bare monoclinic HfO2(-111), F atom (in F3S; bonded to S, and to Hf of the surface; F-S 1.82 Å, F-surface Hf 2.25 Å) of reacted SF4 (split into F3S (on Hf and O) and F (on Hf)), coverage 0.76 per nm² by r2SCAN ΔSCF on r2SCAN+rVV10 geometries (remark: its lab check passed, but had no case like this; other products may be lower) => E<sub>B</sub>(F 1s) (adsorbate-free surface E<sub>vac</sub> = 0, calibrated to one experimental line) 691.14 eV